Computed values

formula  space group  case  functional  relative change in the (001) interplanar spacing [%]
LiSr2AuO4  P4/mmm  +2% biaxial strain in the (001) plane  HSE06  -0.668
Hf5Bi4  I4/m  -1.6% biaxial strain in the (001) plane  r²SCAN  3.164
UNiP2  P4/nmm  +1.5% biaxial strain in the (001) plane  PBEsol  -1.843
BaCa2GaO4F  I4/mcm  -1% biaxial strain in the (001) plane  HSE06  0.499
ScAg5As  P4/mmm  +2% biaxial strain in the (001) plane  r²SCAN  -2.850
Ca3ScAu4  P4/mmm  -3% biaxial strain in the (001) plane  r²SCAN  3.327
NpFe2Si2  I4/mmm  +3% biaxial strain in the (001) plane  PBEsol  -2.274
AlHf2NbO8  I-4m2  -1.6% biaxial strain in the (001) plane  HSE06  1.179
Sr2CaRuO6  I4/m  -1.6% biaxial strain in the (001) plane  r²SCAN  1.133
NbCoSe2  P-4m2  +3.6% biaxial strain in the (001) plane  rVV10  -3.307
CaRuO4  I41/amd  -1% biaxial strain in the (001) plane  r²SCAN  0.606
NbMo2CrN2  P4mm  +1% biaxial strain in the (001) plane  PBEsol  -0.625
UPt2In  I4/mmm  +1% biaxial strain in the (001) plane  PBEsol  -1.238
zircon-type hafnium(IV) silicate  -  -1% biaxial strain in the (001) plane  HSE06  0.642
chalcopyrite silver aluminium diselenide  -  +1% biaxial strain in the (001) plane  HSE06  -1.430
SrMoS4  I41/amd  +4.5% biaxial strain in the (001) plane  HSE06  -1.567
PbFCl-type lanthanum sulfofluoride  -  +1% biaxial strain in the (001) plane  PBEsol  -1.048
Nb4Al3  I4/mmm  +1.5% biaxial strain in the (001) plane  r²SCAN  -1.072
MoPt4  I4/m  +2.4% biaxial strain in the (001) plane  r²SCAN  -2.652
BaAl4  I4/mmm  -0.75% biaxial strain in the (001) plane  r²SCAN  0.433
NaCaIrH6  P4/nmm  +0.8% biaxial strain in the (001) plane  HSE06  -0.401
tetragonal calcium titanium trioxide  -  -4.5% biaxial strain in the (001) plane  r²SCAN  3.215
ZrAu4  I4/m  +2% biaxial strain in the (001) plane  r²SCAN  -3.167
SnHgZn2S4  I-42m  -1% biaxial strain in the (001) plane  HSE06  1.235